Calculated properties

| Formula | Symmetry | Case | Functional | Remark | Axial ⁴⁷Ti hyperfine coupling b (A∥ = a + 2b) [MHz] |
|---|---|---|---|---|---|
| monoclinic ZrO$_{2}$ | - | substitutional nitrogen on the oxygen site complexed with substitutional titanium on the zirconium site (NO–TiZr), charge +2, spin 1/2, on the O site with 3 Zr at a mean 2.09 Å, about C1 symmetry, nucleus: Ti with 6 O at 1.92 to 2.28 Å and 1 N at 2.02 Å, part of the defect, 2.02 Å from the atom with the most spin | PBEsol on HSE06 geometries | transition-metal guests' couplings missed their lab check; the orbital term is left out, and may be large | -0.44 |
| 4H-SiC | P63mc | S on C's site next to Ti on Si's site, 4H polytype, charge 0, spin 1, on the quasi-cubic site of C and the quasi-cubic site of Si, about C3v symmetry, nucleus: Ti with 4 C at 2.05 to 2.50 Å and 1 S at 2.31 Å, part of the defect and with the most spin | PBEsol on HSE06 geometries | transition-metal guests' couplings missed their lab check; the orbital term is left out, and may be large | -3.64 |